First-principles data

With PBEsol, we obtain for Pt3Ga7 in Im-3m, No. 229 a density of states within about 0.4 eV of the Fermi energy of 0.229 states/eV per atom. With PBEsol, we obtain for NiAs-type BiNi(10-10) surface (7.1 Å film) a density of states within about 0.2 eV of the Fermi energy of 0.926 states/eV per atom. Calculations on Br at the Te position (Br_{Te}) (site 2 of 7) in GeBi2Sb2Te7 in P3m1, No. 156 (1 in 21) with rev-vdW-DF2 yield an a-axis length of 4.369 Å, a c of 23.59 Å, an average nearest-neighbor distance at the 3-coordinate dopant site of 3.104 Å and a relative change in volume per atom of 0.542 %. Calculations on Mg2Ni3P in R-3m with PBE yield a density of states within about 0.4 eV of the Fermi energy of 0.479 states/eV per atom.